Calculated properties

With HSE06+D3, we obtain for tetragonal Zn2TiSe4 in I-42m, tetragonal a net magnetic moment of 0.00 μB per atom.

Calculations on rhombohedral Li3Lu3As4 in R-3m, rhombohedral with DFT-r2SCAN yield a net magnetic moment of 0.00 μB per atom.

With r²SCAN+rVV10, we obtain for tetragonal Li4TlBr5 in I4/m, tetragonal a net magnetic moment of 0.00 μB per atom.

Calculations on D019 ZrNi3 with DFT-r2SCAN yield a net magnetic moment of 0.00 μB per atom.